DFT results

[HSE06 ΔSCF on r2SCAN+rVV10 geometries] (101)-oriented α-cristobalite SiO2 with surface concentrations of 2.4 × 10¹⁴ OSi(CH3)3/cm² and 2.4 × 10¹⁴ OH/cm², C atom (in C3H6O; bonded to 3 H and C; one of 2 alike) of reacted acetone (turned into C4H9O (with CH3 from the slab, on Si)), coverage 0.61 per nm² (remark: its lab check passed, but had no case like this; one of several forms of this termination; other products may be lower): C 1s XPS peak position on a binding-energy scale zeroed at the adsorbate-free surface's vacuum level and calibrated with one measured line = 289.18 eV